First-principles data

vacant C site near the SiO2/4H-SiC interface, SiO2 on both polar faces, 1.3 Å into the 4H-SiC from interface 1, the Si face, (0001), of 4H-SiC against SiO2, at a site bonded to 4 Si, Fermi level at the VBM of 4H-SiC, against graphite | DFT (r2SCAN) (remark: one site in one model; not checked against measurements) | formation energy, charge state -1: 6.98 eV | formation energy, charge state -2: 9.32 eV
am-Ga2O3, Ga atom (neighbours O at 1.81, 1.90, 1.92 and 2.03 Å; nearest metal Ga at 2.84 Å; 2.18 Å from the defect) at an O vacancy holding one H (charge 0; as H on metal; the missing O was bonded to 2 Ga; nearest metals Ga at 1.2 Å, Ga at 2.2 Å, Ga at 3.2 Å, Ga at 3.5 Å and Ga at 3.5 Å) | DFT (r2SCAN) (remark: not checked against measurements; a learned potential made the glass; this method's Ga and In couplings were 30 to 70% too small in two measured radicals; the isotropic part lacks core polarization; this form is never the stable one in HSE06) | ⁶⁹Ga isotropic hyperfine coupling constant: 215 MHz | ⁶⁹Ga hyperfine tensor principal component with the smallest absolute value: 200 MHz | ⁶⁹Ga hyperfine principal value (intermediate in magnitude): 203 MHz | largest-magnitude ⁶⁹Ga A-tensor principal component: 241 MHz
monoclinic HfO2 (P21/c), point defect Ni_Hf | hybrid DFT (HSE06) (remark: a charge may not be stable; this method missed its lab check) | minimum stable charge q_min: -3 e
gaseous Te(NH2), name: amidotellurium | ωB97M-V//ωB97X-D3(BJ) | tellurium 5p content of the orbital containing the added electron in the relaxed negative ion: 90 % | nitrogen 2p content of the orbital containing the added electron in the relaxed negative ion: 8 % | r.m.s. radius of the attached electron's orbital in the geometry-optimised anion: 1.8 Å
bare Pt(111) slab, reaction [C2H3O2]* + MoCl5 → Cl* + [C2H3O2]MoCl4* at a full inhibitor layer of acetic acid (bound by AcOH → C2H3O2* + ½ H2; 7.2 per nm²), less one molecule per cell,, 1.67 nm² supercell, gas pressure 10 Pa | transition-state theory on rev-vdW-DF2//r2SCAN+rVV10 (remark: not checked against measurements; a product has no bond to the surface, and might desorb; each molecule is taken to wait as the bound ion; with estimated vibrations) | log10 kr (reverse reaction, kr in s⁻¹) at 400 °C: 3.8
hydrolysis of the Si–Cl bond in SiH2(SiH3)–Cl (a cluster model of halogen-etched silicon) in aqueous solution, neat H₂O, associative path, 3 added explicit H₂O | ωB97M-V/C-PCM//B3LYP-D4 (remark: this method missed its lab check; no saddle was found, so a constrained structure stands in for it) | ΔG‡(TS1) vs. separated reactants (Si–O formation, 25 °C): 25.0 kJ/mol
SrPd5 (P6/mmm) | LAK (remark: not checked against measurements) | ρ₀λ product along a (constant mean free path approximation): 13.6 ×10⁻¹⁶ Ω m² | ρ₀λ product along c (constant mean free path approximation): 7.52 ×10⁻¹⁶ Ω m² | direction-averaged ρ₀λ product (constant mean free path approximation): 10.7 ×10⁻¹⁶ Ω m²
wurtzite AlN with Mg on 12.5% of the cation sites and W on 4.17% of the cation sites, stress-free, one quasi-random Al40Mg6W2N48 cell, single domain | r2SCAN+rVV10 (remark: this method missed its lab check) | piezoelectric coefficient d33: 8.7 pm/V | piezoelectric coefficient d31: -3.2 pm/V | piezoelectric coefficient d15: -2.5 pm/V | d33,f with in-plane substrate clamping, along c: 6.32 pm/V
diamond cubic Si, Te_Si-Cl_i complex, charge +1, atom: Si with 3 Si at 2.33 to 2.37 Å and 1 Te at 2.54 Å, 2.5 Å from the defect | PBEsol ΔSCF on r2SCAN geometries (remark: such values missed their lab check; one k-point can split like atoms by about 0.3 eV; the frozen core may make Si's shifts 10 to 20% too large) | EB(Si 2p) − EB(Si 2p, perfect crystal): 0.53 eV
sinoite (Si2N2O), O_N-H_i complex, charge +1, spin 1/2, about C1 symmetry, nucleus: N with 3 Si at 1.69 to 1.75 Å, 2.53 Å from the atom with the most spin | hybrid DFT (HSE06) (remark: this charge is never the stable one) | l = 1 component of the spin population in the atom's PAW sphere: 0.022 electrons
amorphous SiOₓ (x = 1.5) containing one interstitial Cu atom, charge state q = -1, electron chemical potential at midgap, average over the cells' most stable sites | DD-PBE0 on r2SCAN geometries (remark: not checked against measurements; the glass is a bond-switching model; the glass settled further in some cells) | insertion energy relative to an isolated Cu atom: 0.22 eV
cleavage of the Si–N bond of the silicon nitride cluster model Si(NHSiH3)(NH2)2-NH2 by HF in aqueous solution, extra explicit waters: 3, etchant: 1 M, mechanism: associative | ωB97M-V/SMD//B3LYP-D4 (remark: this method missed its lab check) | electronic energy ΔE of the prereaction complex referenced to the free reactants: -57.0 kJ/mol | electronic energy of the first transition state (Si-F bond formation) relative to the separated reactants: -58.8 kJ/mol | electronic energy of the adduct intermediate relative to the separated reactants: -120.3 kJ/mol | TS2 electronic energy (Si-N bond breaks, vs. free reactants): -85.7 kJ/mol | electronic energy change from the isolated reactants to the product complex: -167.1 kJ/mol
AlHCl(ads) → AlCl(ads) + H(ads) on RhAl(110) with mixed Al/Rh termination | RPBE//rev-vdW-DF2 (remark: a bond is so stretched that an adsorbate may be little more than its pieces) | forward activation barrier from the adsorbed reactant: 0.02 eV
reaction HCl + GaCl2(NH2)(H2O) → NH3 + GaCl3(H2O) in aqueous solution, 1 molar in pure water, molecules treated as undissociated, explicit solvent omitted | LC-ωPBE-D3(BJ)/SMD//B3LYP-D4 (remark: checked against only a few measurements) | ΔG at 25 °C: -1.8 kJ/mol
gas-phase reaction W(OiPr)6 + NH3 → W(NH2)(OiPr)5 + iPrOH | transition-state theory on r2SCAN-D4//PBE0-D3(BJ) (remark: not checked against measurements; the barrier from the reactants' complex may be much higher) | log10(k′/s⁻¹), with k′ the pseudo-first-order rate constant at 100 Pa co-reactant and 200 °C: -11.0 | log10(k′/s⁻¹), with k′ the pseudo-first-order rate constant at 100 Pa co-reactant and 300 °C: -8.7 | log10(k′/s⁻¹), with k′ the pseudo-first-order rate constant at 100 Pa co-reactant and 400 °C: -7.1
one Sb atom on free-standing pristine monolayer 1T-SnS2 | RPBE on r2SCAN+rVV10 geometries (remark: not checked against measurements) | out-of-plane migration barrier through the layer from the landing site: 2.45 eV | out-of-plane migration barrier through the layer, starting at the deepest site: 2.50 eV